Q: What does r2SCAN meta-GGA give for BaSrPt$_2$Ge$_6$ [Amm2, No. 38]?
A: The density is 8.250 g/cm³, the mean distance to the nearest neighbour is 2.691 Å, the lattice constant a is 6.455 Å, the lattice constant b is 6.453 Å, the lattice constant c is 10.16 Å and the mean distance from the Ge site to its first shell of neighbours is 2.525 Å.

Q: What does EV93 give for Na3Mn2BiO6 [C2] (+2.25% biaxial strain in the (001) plane, other dimensions held)?
A: The mean electron mass is 1.71 electron masses.